{"compound": "a regular Al-O bond near the interface of Al2O3 on Ge(001)", "system": "0.9 Å into the amorphous Al2O3 from interface 1, the upper (001) face of Ge against Al2O3, total charge 0, reaction: Al-O + H2O → Al-OH + H-O", "method": "HSE06", "remark": "one path at one site in one model; an end point may not be fully relaxed; more than one step, with one saddle converged; the path dips below its start; not checked against measurements", "forward barrier [eV]": 0.46}